{"compound": "La3SnO2", "space_group": "I4/mmm", "system": "(101) face, top layer a half-occupied layer of Sn, then La", "method": "DFT (r2SCAN)", "Δz of surface Sn (positive away from the slab center) [Å]": -0.29}
{"compound": "Sc4AsS2", "space_group": "Cmcm", "system": "(100) face, top layer Sc4AsS2, then Sc4AsS2", "method": "DFT (r2SCAN)", "Δz of surface Sc (positive away from the slab center) [Å]": -0.17, "Δz of surface As (positive away from the slab center) [Å]": 0.05, "Δz of surface S (positive away from the slab center) [Å]": 0.06}
{"compound": "Sb3AsSe6", "space_group": "P21/m", "system": "(10-1) surface, ending in Se over Sb", "method": "r²SCAN+rVV10", "Δz of surface Se (positive away from the slab center) [Å]": -0.04}
{"compound": "aeschynite-type YCrWO6", "system": "(100) face, top layer a half-occupied layer of O, then a half-occupied layer of O, WO, Cr, O, Y, 2 O, 2 O, Y, O, Cr, WO, 2 O, 2 O and WO", "method": "r²SCAN+U", "Δz of surface O (positive away from the slab center) [Å]": 0.10}